Calculated properties

## ZnSc4P4S [R3m, #160]
HSE06 results
atomic volume: 24.9 Å³/atom

## CaYC4 [Cmmm, #65]
PBEsol results
atomic volume: 14.1 Å³/atom

## BaMgPd2Zn2 [P-3m1, #164]
r2SCAN results
atomic volume: 21.5 Å³/atom

## Al2BAs3 [P3m1, #156]
r2SCAN results
atomic volume: 19.9 Å³/atom

## NbVN2 [Imm2, #44]
PBEsol results
atomic volume: 9.6 Å³/atom

## La3Y3Zn3AlTl2 [Imm2]
MACE-MPA-0 (machine-learned potential) results
atomic volume: 26.6 Å³/atom

## HfZr2N3 [P-6m2, #187]
MS2 results
atomic volume: 11.8 Å³/atom

## MgHfO3 [R-3]
SevenNet-l3i5 (machine-learned potential) results
atomic volume: 11.7 Å³/atom

## CaZrPt2 [P4/mmm, #123]
SevenNet-l3i5 (machine-learned potential) results
atomic volume: 20.6 Å³/atom

## LaPdIn2Si [Imm2]
r2SCAN results
atomic volume: 22.2 Å³/atom

## Ga2LuAlS6 [R3]
LDA results
atomic volume: 18.7 Å³/atom

## TaV3C4 [Pm-3m, #221]
HISS results
atomic volume: 9.3 Å³/atom

## Cs2Li4BiSb [Pmm2, #25]
MACE-MPA-0 (machine-learned potential) results
atomic volume: 33.6 Å³/atom

## Au2Ag8InSb [C2/m, #12]
HSE06 results
atomic volume: 18.6 Å³/atom

## PdAuCoSn2 [P3m1, #156]
r2SCAN+rVV10 results
atomic volume: 17.8 Å³/atom

## MgHgZn2Se4 [P3m1, #156]
PET-OMat-S (machine-learned potential) results
atomic volume: 26.2 Å³/atom